Simulation summary

Task: estimate the SOGGA result for Ti$_3$Co$_5$ in Pbam.
Answer: mean density of states in a window of roughly ±0.4 eV centred on E$_F$ 0.969 states/eV per atom, spin polarisation of the electronic states near the Fermi level -19.98 % and maximum local spin moment 0.738 Bohr magnetons

Q: What does HSE06 give for bromine replacing nitrogen (Br$_\text{N}$) in MnN in Fm-3m (substituted fraction x = 1/16) (remark: not the ground state)?
A: The mean density of states in a window of roughly ±0.4 eV centred on E$_F$ is 0.252 states/eV per atom, the spin polarisation of the electronic states near the Fermi level is 43.46 %, the M$_{tot}$ per cell is 60.82 Bohr magnetons and the maximum local spin moment is 3.633 Bohr magnetons.

Q: What does BEEF-vdW give for tantalum replacing zirconium (Ta$_\text{Zr}$) in ZrTiMo$_2$Si$_4$ in Pmm2 (substituted fraction x = 1/4)?
A: The mean density of states in a window of roughly ±0.4 eV centred on E$_F$ is 0.621 states/eV per atom.

Q: What does HSE06+D3(BJ) give for Mg substituting for Pt in 1T-PtSe2 in P-3m1 (16.7% Mg)?
A: The mean density of states in a window of roughly ±0.4 eV centred on E$_F$ is 0.203 states/eV per atom.

Task: estimate the r2SCAN result for a neutral antimony-on-tin antisite defect (Sb$_\text{Sn}$) in Mg$_4$SnSb in P4/mmm (calculated in a cell of 48 atoms) (remark: doubtful).
Answer: mean density of states in a window of roughly ±0.4 eV centred on E$_F$ 0.396 states/eV per atom

Task: estimate the r2SCAN result for Ba substituting for Ti (6-fold site) in Ti3C2Si in P63/mmc (1 in 24).
Answer: mean density of states in a window of roughly ±0.4 eV centred on E$_F$ 0.327 states/eV per atom

Q: What does r²SCAN+D4 give for cadmium replacing aluminum (Cd$_\text{Al}$) (site 3 of 4) in GaAl$_2$N$_2$As in P3m1 (substituted fraction x = 1/16)?
A: The mean density of states in a window of roughly ±0.4 eV centred on E$_F$ is 0.066 states/eV per atom.

Q: What does WC give for platinum replacing cobalt (Pt$_\text{Co}$) (site 3 of 5) in Co$_5$Pd$_4$Ni in P3m1 (20% Pt-doped)?
A: The mean density of states in a window of roughly ±0.4 eV centred on E$_F$ is 1.104 states/eV per atom, the spin polarisation of the electronic states near the Fermi level is -61.85 %, the M$_{tot}$ per cell is 9.602 Bohr magnetons and the maximum local spin moment is 1.964 Bohr magnetons.

Q: What does PBEsol give for niobium replacing tantalum (Nb$_\text{Ta}$) (site 3 of 3) in ZrTa$_5$Al$_2$C$_4$ in P-3m1 (substituted fraction x = 1/20)?
A: The mean density of states in a window of roughly ±0.4 eV centred on E$_F$ is 0.262 states/eV per atom.

Q: What does mBEEF give for NbSe2 in P63/mmc?
A: The mean density of states in a window of roughly ±0.4 eV centred on E$_F$ is 0.604 states/eV per atom.

Q: What does MVS give for the neutral lanthanum self-interstitial (La$_\text{i}$) in La$_2$Pt$_3$AuAl$_4$ in P-4m2 (calculated in a cell of 40 atoms)?
A: The mean density of states in a window of roughly ±0.4 eV centred on E$_F$ is 0.503 states/eV per atom.

Task: estimate the r²SCAN+SOC result for a neutral Ti vacancy (site 1 of 2) in Ti6NbMoC4 in R3m (24-atom cell).
Answer: mean density of states in a window of roughly ±0.4 eV centred on E$_F$ 0.603 states/eV per atom

Task: estimate the LDA result for a neutral barium-on-strontium antisite defect (Ba$_\text{Sr}$) in ordered Ba$_{0.5}$Sr$_{0.25}$Ca$_{0.25}$ in P4mm (calculated in a cell of 32 atoms).
Answer: mean density of states in a window of roughly ±0.4 eV centred on E$_F$ 1.135 states/eV per atom

Q: What does PBEsol give for a neutral germanium vacancy (V$_\text{Ge}$) (site 1 of 3) in Sn$_7$Ge$_3$Si$_4$ in P1 (calculated in a cell of 42 atoms) (remark: doubtful: a label or description may not fit the structure that was computed)?
A: The mean density of states in a window of roughly ±0.4 eV centred on E$_F$ is 0.251 states/eV per atom.

Task: estimate the PBEsol result for ordered Mo$_{0.5}$W$_{1.5}$S$_3$ in Pm.
Answer: mean density of states in a window of roughly ±0.4 eV centred on E$_F$ 0.372 states/eV per atom and ΔE$_{mix}$ vs. P21/m Mo$_2$S$_3$ and P21/m W$_2$S$_3$ -7.941 meV per atom

Task: estimate the LDA result for Hf2ZrTiN4 in P3m1.
Answer: mean density of states in a window of roughly ±0.4 eV centred on E$_F$ 0.293 states/eV per atom

Task: estimate the r²SCAN+rVV10 result for LiBa$_3$Ru$_2$O$_9$ in P-3m1.
Answer: mean density of states in a window of roughly ±0.4 eV centred on E$_F$ 0.613 states/eV per atom

Task: estimate the r2SCAN result for a neutral O interstitial in TaC in P63/mmc (36-atom cell).
Answer: mean density of states in a window of roughly ±0.4 eV centred on E$_F$ 0.343 states/eV per atom

Task: estimate the SG4 result for Sn substituting for As (next to 1 Ga and 3 In) in In5GaN4As2 in P1 (1 in 4).
Answer: mean density of states in a window of roughly ±0.4 eV centred on E$_F$ 0.097 states/eV per atom

Q: What does PBEsol give for antimony replacing niobium (Sb$_\text{Nb}$) (site 1 of 2) in ZrNb$_2$VN$_4$ in Pmm2 (25% Sb-doped)?
A: The mean density of states in a window of roughly ±0.4 eV centred on E$_F$ is 0.339 states/eV per atom.

Task: estimate the r2SCAN result for a neutral gold vacancy (V$_\text{Au}$) (next to 12 Au) in NiAu$_7$ in Fm-3m (calculated in a cell of 32 atoms) (remark: doubtful: the average over energy may be far from the value at the Fermi level itself, and can even change the other way).
Answer: mean density of states in a window of roughly ±0.4 eV centred on E$_F$ 0.528 states/eV per atom

Task: estimate the r²SCAN+D3(BJ)-ATM result for ordered CuIn$_{1.5}$Ga$_{0.5}$ in P-4m2.
Answer: mean density of states in a window of roughly ±0.4 eV centred on E$_F$ 0.301 states/eV per atom

Task: estimate the r2SCAN result for a neutral Ru vacancy (4-fold site) in ZrRu6P4 in P-6m2 (33-atom cell).
Answer: mean density of states in a window of roughly ±0.4 eV centred on E$_F$ 0.429 states/eV per atom

Task: estimate the PBEsol result for gallium replacing silicon (Ga$_\text{Si}$) in Pu$_3$Si$_2$ in P4/mbm (substituted fraction x = 1/12).
Answer: mean density of states in a window of roughly ±0.4 eV centred on E$_F$ 3.031 states/eV per atom, spin polarisation of the electronic states near the Fermi level 75.12 %, M$_{tot}$ per cell 99.1 Bohr magnetons and maximum local spin moment 4.931 Bohr magnetons